Simulation summary

## PdSBr (space group C2/m), +3% biaxial strain in the (001) plane
r²SCAN+rVV10 results
lattice parameter along the a axis: 13.29 angstrom
lattice parameter b: 3.540 angstrom
unit cell dimension c: 7.211 angstrom
density: 5.114 g/cm^3
average nearest-neighbour interatomic distance: 2.303 angstrom
shortest Br–neighbor distance in the first coordination shell: 2.507 angstrom

## MnFe5GeGa (space group #38)
PBEsol results
lattice parameter along the a axis: 4.096 angstrom
lattice parameter b: 5.079 angstrom
unit cell dimension c: 8.793 angstrom
density: 8.652 g/cm^3
average nearest-neighbour interatomic distance: 2.462 angstrom
shortest Fe–neighbor distance in the first coordination shell: 2.431 angstrom

## VSn3S3Se5 (space group #6)
rev-vdW-DF2 results
lattice parameter along the a axis: 5.992 angstrom
lattice parameter b: 3.708 angstrom
unit cell dimension c: 13.08 angstrom
density: 5.138 g/cm^3
average nearest-neighbour interatomic distance: 2.564 angstrom
angle between the a and c axes of the conventional cell: 92.26 degrees

## Sc3Sb2Te (space group P63/mmc), +1% uniaxial strain along [1-100]
r²SCAN results
lattice parameter along the a axis: 4.203 angstrom
unit cell dimension c: 20.32 angstrom
density: 5.440 g/cm^3
average nearest-neighbour interatomic distance: 2.917 angstrom
shortest Te–neighbor distance in the first coordination shell: 3.030 angstrom
maximum first-shell Te–neighbour separation r_max: 3.042 angstrom